Computed values

BaTa2P2 (I4/mmm) by r²SCAN → bulk resistivity at room temperature 24 uOhm cm
MoN (P63/mmc) by PBEsol → bulk resistivity at room temperature 15 uOhm cm
CaLaRh2 (P4/mmm) by r²SCAN → bulk resistivity at room temperature 15 uOhm cm
Mo5RuCuAl (Pmm2) by PBEsol → bulk resistivity at room temperature 38 uOhm cm
TaIr2Cu (P4/mmm), on the lattice of TaCo2Cu by r²SCAN → bulk resistivity at room temperature 6 uOhm cm
ordered Mg3Ga0.5Al0.5 (P4/mmm) by PBEsol → bulk resistivity at room temperature 7 uOhm cm
ZrSn2 (Fddd) by r²SCAN → bulk resistivity at room temperature 16 uOhm cm
BaCaZn (P4/nmm) by PBEsol → bulk resistivity at room temperature 47 uOhm cm
pyrite-type SiP2 (Pa-3) by PBEsol → bulk resistivity at room temperature 15 uOhm cm
PdRh2Zn (I-4m2) by r²SCAN → bulk resistivity at room temperature 32 uOhm cm
Ta4WRu3 (I4/mmm) by r²SCAN → bulk resistivity at room temperature 62 uOhm cm
WPd6Zn (P4/mmm) by PBEsol → bulk resistivity at room temperature 43 uOhm cm
TiIrGe (P63/mmc) by PBEsol → bulk resistivity at room temperature 19 uOhm cm
TaHfV2N4 (Pmm2) by PBEsol → bulk resistivity at room temperature 36 uOhm cm
Cu3Sb (P63/mmc) by PBEsol → bulk resistivity at room temperature 17 uOhm cm
WMo3C4 (P-6m2) by r²SCAN → bulk resistivity at room temperature 10 uOhm cm
AgAlSn (F-43m) by r²SCAN (remark: doubtful: two programs disagree under PBEsol) → bulk resistivity at room temperature 17 uOhm cm
Sc3Al4Ge2 (P-62m), on the lattice of Y3Al4Ge2 by PBEsol → bulk resistivity at room temperature 99 uOhm cm
γ-MgAgSb by PBEsol → bulk resistivity at room temperature 24 uOhm cm
LaCuP (P63/mmc) by r²SCAN → bulk resistivity at room temperature 58 uOhm cm
Nb4ZnC2S (P-6m2) by PBEsol → bulk resistivity at room temperature 41 uOhm cm
CoCu2In (P4/mmm) by PBEsol → bulk resistivity at room temperature 11 uOhm cm
La2ScGe2 (Immm) by r²SCAN → bulk resistivity at room temperature 53 uOhm cm
Ti3VC2As2 (P3m1), on the lattice of Ti3VC2Sb2 by r²SCAN → bulk resistivity at room temperature 61 uOhm cm